Calculations on hexagonal Co4FePt in #191 ([0001]–[11-20] shear strain: +1.5%) with HISS yield a calculated band gap of 0.00 eV.

With HSE06, we obtain for Cs2BaTe2 in Ibam (on the lattice of Cs2PbTe2) an average nearest-neighbour interatomic distance of 3.440 Å and a mean bond length between the Ba site and its 4 nearest neighbours of 3.289 Å.

Calculations on tetragonal CsI6RbSn in #131 with HSE12 (remark: doubtful: it includes the strain energy of another functional's geometry) yield an energy relative to the ordered F-43m structure of -0.500 meV atom⁻¹.

With PBEsol, we obtain for PuGe3 in Pm-3m (remark: not the ground state) a magnetization M of 1.21 μ_B/atom.

With PBEsol, we obtain for rhombohedral Ge4PtV2 in #166 (fixed PtNi2Ge4 cell) a density of electronic states g(E) within roughly 0.2 eV on either side of the Fermi level of 0.926 states/eV per atom, a spin polarisation in the vicinity of the Fermi level of 27.15 % and a largest atomic spin magnetic moment of 1.435 Bohr magnetons.

With r2SCAN, we obtain for tetragonal CCoLa2Mg in #123 a cell parameter a of 5.481 Å, a lattice parameter c of 3.651 Å, a mass density of 5.648 g/cm³, an average nearest-neighbour interatomic distance of 2.485 Å, a minimum distance from Mg to its nearest neighbors of 3.293 Å and a largest Mg–ligand distance in the first coordination shell of 4.284 Å.

With TM, we obtain for MoP2 in Cmc21 (+1.5% uniaxial strain along [100]) a density of electronic states g(E) within roughly 0.2 eV on either side of the Fermi level of 0.182 states/eV per atom.

With MS-PBEl, we obtain for tetragonal AuLi2 in #141 a ΔH_f of -0.44 eV atom⁻¹.